Calculated properties

Compound & Case & Theory & Remark & Nearest surface Ru distance from adsorbate Si [Å] & Minimum Si-Si bond length between adsorbate and surface [Å] & Nearest surface Ru distance from adsorbate H [Å] & r(C–N) within the adsorbate [Å] & r(N–Si) within the adsorbate [Å] & Longest intra-adsorbate Si-H bond length [Å] \\
\hline
SiH3N(CH3)2 adsorbed on Ru/Si-terminated CsCl-type RuSi(110) precovered with 2.1 tmm per nm² & 0.97 nm² cell, tmm: trimethylenemethane & rev-vdW-DF2 & an adsorbed state may be short-lived; it may split as it lands & 2.41 & 2.89 & 1.68 & 1.46 & 1.77 & 1.84 \\